Task: estimate the transition-state theory on optB88-vdW//r2SCAN+rVV10 result for the reaction HfCl4 → HfCl4* (between the inhibitors) at a full inhibitor layer of p-toluidine (bound by toluidine → C7H8N* + ½ H2; 4.0 per nm²), less one molecule per cell, on pristine Cu(111) (A = 1.48 nm², P = 10 Pa) (remark: not checked against measurements; from a constrained structure, not a true saddle; the inhibitors move aside, over an unknown barrier; the top may be a constrained point on the way into the layer; with estimated vibrations).
Answer: Arrhenius activation energy Ea with the adsorbed state as initial state, T = 250 °C 0.70 eV, log k (base 10, k in s⁻¹) for the surface reaction from the adsorbed state at 250 °C 6.4, log10 of the backward rate constant (s⁻¹) at 250 °C -4.1 and log10 of the reaction probability at 250 °C -5.0

Q: What does transition-state theory on r2SCAN+rVV10 give for the reaction HfCl4 → HfCl3* + Cl* at a full inhibitor layer of 1,3-diisopropylimidazol-2-ylidene (bound by IiPr → C9H15N2* + ½ H2; 1.9 per nm²), less one molecule per cell, on bare Ru(0001) (1.57 nm² cell, gas at 10 Pa) (remark: not checked against measurements; with estimated vibrations)?
A: The Arrhenius activation energy Ea with the adsorbed state as initial state, T = 250 °C is 0.16 eV, the log10 of the forward prefactor in s⁻¹ at 250 °C, with the adsorbed state as the initial state is 13.1, the log k (base 10, k in s⁻¹) for the surface reaction from the adsorbed state at 250 °C is 11.5, the log10 of the backward rate constant (s⁻¹) at 250 °C is 11.7 and the log10 of the forward rate per site in s⁻¹ at 250 °C, ignoring the reverse reaction is 4.1.

Q: What does transition-state theory on ωB97M-V//r2SCAN+rVV10 give for the reaction O-H* + ZnEt2 → O-ZnEt* + C2H6 (ZnEt2 = diethylzinc) at a full inhibitor layer of butanethiol (bound by BuSH + OH* → C4H9S* + H2O; 3.3 per nm²), less one molecule per cell, on non-crystalline HfO₂ with 6.7 surface OH groups per square nanometer (A = 1.19 nm², P = 10 Pa) (remark: not checked against measurements; one patch of a glass that a learned potential made; with estimated vibrations)?
A: The Arrhenius activation energy Ea with the adsorbed state as initial state, T = 250 °C is 0.62 eV, the log k (base 10, k in s⁻¹) for the surface reaction from the adsorbed state at 250 °C is 6.1, the log10 of the backward rate constant (s⁻¹) at 250 °C is -6.1, the Arrhenius activation energy for desorption of the gaseous product at 250 °C is 0.36 eV, the log10 of the desorption rate constant of the gaseous product in s⁻¹ at 250 °C is 11.2 and the log10 of the reaction probability at 250 °C is -4.2.

Task: estimate the transition-state theory on HSE06-D3(BJ)//r2SCAN+rVV10 result for the reaction Cl* + Hf(NEtMe)4 → NEtMe* + HfCl(NEtMe)3 (Hf(NEtMe)4 = tetrakis(ethylmethylamido)hafnium) on Si(100)-(2×1):Cl with one Cl per dimer atom (A = 1.18 nm², P = 10 Pa) (remark: r2SCAN+rVV10 missed its lab check on sticking probabilities; a lower path may exist; an electron probably moves on adsorption; crowded by its periodic images).
Answer: Arrhenius activation energy Ea with the adsorbed state as initial state, T = 250 °C 1.45 eV and log k (base 10, k in s⁻¹) for the surface reaction from the adsorbed state at 250 °C -3.6

Task: estimate the transition-state theory on rev-vdW-DF2//r2SCAN+rVV10 result for the reaction [C6H5N]H* + Ta(NMe2)5 → [C6H5N]Ta(NMe2)4* + HNMe2 (Ta(NMe2)5 = pentakis(dimethylamido)tantalum) at a full inhibitor layer of aniline (bound by aniline → C6H6N* + ½ H2; 2.7 per nm²) on pristine W(110) (A = 1.48 nm², P = 10 Pa) (remark: not checked against measurements; with estimated vibrations).
Answer: Arrhenius activation energy Ea with the adsorbed state as initial state, T = 250 °C 1.78 eV, log k (base 10, k in s⁻¹) for the surface reaction from the adsorbed state at 250 °C -7.5, log10 of the backward rate constant (s⁻¹) at 250 °C 7.9 and log10 of the reaction probability at 250 °C -19.7

Task: estimate the transition-state theory on r2SCAN+rVV10 result for the reaction Ru(acac)2(CO)2 → C12H13O6Ru* + H* (by C-H scission, with the H going to the surface's N; Ru(acac)2(CO)2 = bis(acetylacetonato)dicarbonylruthenium) on TiN(100) (clean surface) (A = 1.78 nm², P = 10 Pa) (remark: this method missed its lab check on sticking probabilities; the adsorbed molecule has a nearly broken bond).
Answer: Arrhenius activation energy Ea with the adsorbed state as initial state, T = 250 °C 1.30 eV, log10 of the forward prefactor in s⁻¹ at 250 °C, with the adsorbed state as the initial state 10.8, log k (base 10, k in s⁻¹) for the surface reaction from the adsorbed state at 250 °C -1.7 and log10 of the forward rate per site in s⁻¹ at 250 °C, ignoring the reverse reaction -1.7

Q: What does transition-state theory on rev-vdW-DF2//r2SCAN+rVV10 give for the reaction C5H4N* + H2 → pyridine + H* at a full inhibitor layer of pyridine (bound by pyridine → C5H4N* + H*; 3.8 per nm²) on bare C54 TiSi₂(001) surface (A = 1.57 nm², P = 10 Pa) (remark: r2SCAN+rVV10 missed its lab check on layers' densities and losses; a higher saddle may lie on the way; may be too slow, as its settled product isn't used; other bonds change too; the slab has a lower form)?
A: The Arrhenius activation energy Ea with the adsorbed state as initial state, T = 250 °C is 1.33 eV, the log k (base 10, k in s⁻¹) for the surface reaction from the adsorbed state at 250 °C is 0.2, the log10 of the backward rate constant (s⁻¹) at 250 °C is 6.2 and the log10 of the reaction probability at 250 °C is -15.2.

Task: estimate the transition-state theory on ωB97M-V//r2SCAN+rVV10 result for the reaction MoO2Br* + H2 → MoHO2* + HBr on amorphous Al₂O₃ with 7.2 OH per nm², carrying the product of O-H* + MoO₂Br₂ → O-MoO₂Br* + HBr (A = 1.11 nm², P = 10 Pa) (remark: not checked against measurements; one patch of a glass that a learned potential made; the slab has a lower form).
Answer: Arrhenius activation energy Ea with the adsorbed state as initial state, T = 250 °C 1.78 eV, log k (base 10, k in s⁻¹) for the surface reaction from the adsorbed state at 250 °C -6.5, log10 of the backward rate constant (s⁻¹) at 250 °C 4.2, Arrhenius activation energy for desorption of the gaseous product at 250 °C 0.23 eV, log10 of the desorption rate constant of the gaseous product in s⁻¹ at 250 °C 12.0 and log10 of the reaction probability at 250 °C -19.3

Q: What does transition-state theory on rev-vdW-DF2//r2SCAN+rVV10 give for the reaction O-H* + RuCp2 → O-Ru(C5H5)* + CpH (RuCp2 = bis(cyclopentadienyl)ruthenium) on OH-terminated α-cristobalite SiO₂(101) (single silanols, 4.9 OH/nm²) (A = 1.63 nm², P = 10 Pa) (remark: this method missed its lab check on sticking probabilities)?
A: The Arrhenius activation energy Ea with the adsorbed state as initial state, T = 250 °C is 1.66 eV, the log k (base 10, k in s⁻¹) for the surface reaction from the adsorbed state at 250 °C is -3.5, the log10 of the backward rate constant (s⁻¹) at 250 °C is 7.9 and the log10 of the forward rate per site in s⁻¹ at 250 °C, ignoring the reverse reaction is -10.3.

Q: What does transition-state theory on rev-vdW-DF2//r2SCAN+rVV10 give for the reaction Ru(tmm)(CO)3 → Ru(tmm)(CO)2* + CO* (Ru(tmm)(CO)3 = tricarbonyl(trimethylenemethane)ruthenium) at a full inhibitor layer of (dimethylamino)trimethylsilane (bound by SiMe3(NMe2) → SiC3H9* + C2H6N*; 1.1 per nm²), less one molecule per cell, on (110) face of molybdenum with a half monolayer of atomic oxygen adsorbed in threefold hollow positions (2×1 periodicity) (A = 1.82 nm², P = 10 Pa) (remark: not checked against measurements; with estimated vibrations)?
A: The Arrhenius activation energy Ea with the adsorbed state as initial state, T = 250 °C is 0.05 eV, the log k (base 10, k in s⁻¹) for the surface reaction from the adsorbed state at 250 °C is 11.9, the log10 of the backward rate constant (s⁻¹) at 250 °C is 10.5 and the log10 of the forward rate per site in s⁻¹ at 250 °C, ignoring the reverse reaction is 3.6.

Q: What does transition-state theory on r2SCAN+rVV10 give for the reaction O-H* + Ru(tmm)(CO)3 → O-Ru(CO)3(tmm·H)* (Ru(tmm)(CO)3 = tricarbonyl(trimethylenemethane)ruthenium) at a full inhibitor layer of bis(dimethylamino)dimethylsilane (bound by SiMe2(NMe2)2 + H* → SiC4H12N* + C2H7N; 2.0 per nm²), less one molecule per cell, on amorphous MoO₃ surface bearing 4.1 OH groups per square nanometer, a model of the native oxide on Mo metal (A = 1.46 nm², P = 10 Pa) (remark: not checked against measurements; an unconfirmed saddle; one patch of a glass that a learned potential made; with estimated vibrations)?
A: The Arrhenius activation energy Ea with the adsorbed state as initial state, T = 250 °C is 1.24 eV, the log10 of the forward prefactor in s⁻¹ at 250 °C, with the adsorbed state as the initial state is 12.2, the log k (base 10, k in s⁻¹) for the surface reaction from the adsorbed state at 250 °C is 0.2, the log10 of the backward rate constant (s⁻¹) at 250 °C is -4.7 and the log10 of the reaction probability at 250 °C is -10.1.

Q: What does transition-state theory on HSE06-D3(BJ)//r2SCAN+rVV10 give for the reaction Ru(dmpd)* + H2 → RuH* + Hdmpd on AlN(0001), with NH2 on three in four of the top Al atoms and NH3 on the rest, carrying the product of N-H* + Ru(dmpd)2 → N-Ru(dmpd)* + Hdmpd (1.00 nm² cell, gas at 10 Pa) (remark: not checked against measurements; the polar slab has an unscreened field; the precursor's own reaction is doubtful; the reference surface relaxed to a lower form; the saddle may be that of another motion)?
A: The Arrhenius activation energy Ea with the adsorbed state as initial state, T = 250 °C is 1.34 eV, the log k (base 10, k in s⁻¹) for the surface reaction from the adsorbed state at 250 °C is -0.4, the log10 of the backward rate constant (s⁻¹) at 250 °C is 7.2 and the log10 of the forward rate per site in s⁻¹ at 250 °C, ignoring the reverse reaction is -7.1.

Task: estimate the transition-state theory on optB88-vdW//r2SCAN+rVV10 result for the reaction Ru(tmm)(CO)3 → C7H5O3Ru* + H* (by C-H scission, and then H2O leaves to the gas; Ru(tmm)(CO)3 = tricarbonyl(trimethylenemethane)ruthenium) at a full inhibitor layer of aniline (bound by aniline + OH* → C6H6N* + H2O; 3.6 per nm²) on wurtzite CoO(0001) with 5.7 bridging OH per nm² (a model of native cobalt oxide) (A = 1.40 nm², P = 10 Pa) (remark: not checked against measurements; an upper limit; from a constrained structure, not a true saddle; this method nearly closes the oxide's gap; with estimated vibrations).
Answer: Arrhenius activation energy Ea with the adsorbed state as initial state, T = 250 °C 1.76 eV, log k (base 10, k in s⁻¹) for the surface reaction from the adsorbed state at 250 °C -4.0 and log10 of the reaction probability at 250 °C -14.8